{"compound": "rhombohedral In2Ga2AlSb5", "space_group": "R3m, #160", "system": "(11-20)-oriented surface, 9.0-Å-thick slab", "method": "r2SCAN meta-GGA", "ionization energy [eV]": 4.8}
{"compound": "Zn5SeTe4", "space_group": "I-4", "system": "(100) surface, 18.9 Å film", "method": "DFT (PBEsol)", "ionization energy [eV]": 5.3}
{"compound": "In2NAs", "space_group": "R3m", "system": "(11-20) surface, 5.8 Å film", "method": "DFT (PBEsol)", "ionization energy [eV]": 4.8}
{"compound": "rhombohedral Sb2SeTe2", "space_group": "R3m, #160", "system": "2D form, layer number N = 1", "method": "r2SCAN+rVV10", "remark": "doubtful", "ionization energy [eV]": 5.0}
{"compound": "rhombohedral Ga2NAs", "space_group": "R3m, #160", "system": "(11-20)-oriented surface, 5.5-Å-thick slab", "method": "PBE+D3", "ionization energy [eV]": 4.9}
{"compound": "monoclinic PbSnS2", "space_group": "C2/m, #12", "system": "(1 0 0)-oriented surface, 20.6-Å-thick slab", "method": "HSE06 hybrid DFT", "ionization energy [eV]": 4.5}
{"compound": "orthorhombic CdZnO2", "space_group": "Pmn21, #31", "system": "(0 1 0)-oriented surface, 6.1-Å-thick slab", "method": "DFT (PBE)", "ionization energy [eV]": 5.7}
{"compound": "trigonal BaSb2O6", "space_group": "P-31m, #162", "system": "(11-20)-oriented surface, 10.8-Å-thick slab", "method": "DFT (PBEsol)", "ionization energy [eV]": 7.0}